Simulation summary

r2SCAN+U gives Cr(SO4)F (P-1) a magnetic moment of 0.0 Bohr magnetons per atom.
r²SCAN predicts that La2Ru2Ge2C (C2/m) has a mean Bader basin volume V_Bader of La of 22.0 Å^3, a mean Bader basin volume V_Bader of Ru of 19.4 Å^3, a mean Bader basin volume V_Bader of Ge of 21.6 Å^3 and a mean Bader basin volume V_Bader of C of 12.5 Å^3.